optB86b-vdW gives H substituting for O (5-fold site) in Ba4Ta2O9 (space group P63/m) (1 in 18) a total magnetization of the cell of 1 Bohr magnetons and a maximum local spin moment of 0.244 Bohr magnetons.
HSE03 predicts that the (100) face of Pd₅Co (space group Cmmm, #65) (film 3.8 angstroms in thickness) has a N(E) within ~0.2 eV of E_F of 0.483 states/eV per atom, a DOS spin polarization near E_F of -40.62 % and a maximum local spin moment of 2.571 Bohr magnetons.
HISS+SOC predicts that a sheet of ZrSn2S6 (space group P-31m) (1 layer) has a theoretical electronic band gap of 2.27 eV.
r²SCAN gives Au substituting for Si in A15 Nb3Si (space group Pm-3n) (1 in 8) a ΔE_sub of 1.08 eV.
GGA-PBEsol predicts that a neutral vacant Ga site (site 1 of 3) in Ga₄In₃ZnBa₂ (space group P4̄m2, #115) (30 atoms/cell) has a N(E) within ~0.4 eV of E_F of 0.364 states/eV per atom.
HISS predicts that the (001) face of Pd₂Ti (space group I4/mmm, #139) (film 17.2 angstroms in thickness) has a N(E) within ~0.2 eV of E_F of 0.601 states/eV per atom.
GGA-PBEsol gives the (110) surface of Fe4GaAl5 (space group P4/mmm) (8.2 Å film) a N(E) within ~0.2 eV of E_F of 0.778 states/eV per atom, a DOS spin polarization near E_F of -43.19 % and a maximum local spin moment of 2.082 Bohr magnetons.
HSE03 gives a (110) film of InGaBi2 (about 13 Å thick (on the ordered crystal's own axes)) a theoretical electronic band gap of 0.00 eV.
HSE gives CrRuP₂ (space group Pmc2₁, #26) a N(E) within ~0.2 eV of E_F of 0.390 states/eV per atom.
HSE predicts that a neutral Ni interstitial in BaIrNiAs2 (space group I-4m2) (25-atom cell, from the pure elements) (remark: doubtful: it includes the strain energy of another functional's geometry) has a formation energy of 0.03 eV.
HSE06+D3 predicts that an ultrathin sheet of MgPSe₃ (space group R3̄, #148) (layer number N = 1) (remark: doubtful: two programs disagree under rVV10) has an electron effective mass of 0.41 m₀.
HSE gives the (001) surface of Mn4GeS8 (space group F-43m) (13.9 Å film) a total magnetic moment per atom of 1.22 μB per atom.
LDA gives a neutral vacant Al site (next to 3 As and 1 Sb) in Al₂In₅As₄Sb₃ (space group Cm, #8) (vs. pure elements, 28 atoms/cell) (remark: doubtful: it includes the strain energy of another functional's geometry) a formation energy of 3.21 eV.
HISS predicts that the (112̄0) face of Al₃Cu₃Ir₂ (space group P3m1, #156) (film 10.4 angstroms in thickness) (remark: doubtful: it includes the strain energy of another functional's geometry) has a specific surface energy of 1.71 J/m2.
rigid-ion Morse (force field) gives Zr₃Ca₂O₈ (space group C2/m, #12) a bulk modulus K of 116 GPa.
HSE06+D3(BJ) predicts that a Cl-on-F substitution (next to 1 As) in CuAsF₅ (space group C2/c, #15) (substitution level 1/20) (remark: not the ground state) has a theoretical E_gap (HOMO-LUMO) of 4.048 eV, a total magnetization of the cell of 3.999 Bohr magnetons and a maximum local spin moment of 0.836 Bohr magnetons.
HSE gives Cu substituting for Mn in MnFe4 (space group R-3m) (1 in 7) (remark: doubtful: it includes the strain energy of another functional's geometry) a ΔE_sub of -0.90 eV.
HISS predicts that the (010) surface of V4Ni2P3 (space group Amm2) (15.7 Å film) has a theoretical electronic band gap of 0.00 eV.
HSE gives Sn₆Au₂Mn (space group Immm, #71) a total magnetic moment per atom of 0.41 μB per atom.
r2SCAN+rVV10 gives ZnO a theoretical largest energy gap near the Fermi level of 1.192 eV and a theoretical E_gap (HOMO-LUMO) of 1.192 eV. As measured, ZnO (P63mc) has a band gap of 3.2 eV (300 K).
GGA-PBEsol gives neutral antisite As on the Ga sublattice (site 2 of 7) in Ga₇P₂As₄Sb (space group Cm, #8) (42 atoms/cell) a theoretical E_gap (HOMO-LUMO) of 0.000 eV.
HSE predicts that a (001)-oriented slab of Ti₅O₂ (approximately 8 Å thick, with Zr on the outermost Ti sites) has a theoretical electronic band gap of 0.00 eV.
optPBE-vdW gives Cu₄Sc₂YMg (space group R3̄m, #166) a N(E) within ~0.4 eV of E_F of 0.683 states/eV per atom.
HLE17 gives the (110) face of Al₅Ni (space group P4/mmm, #123) (film 5.9 angstroms in thickness) (remark: doubtful) a N(E) within ~0.2 eV of E_F of 0.443 states/eV per atom.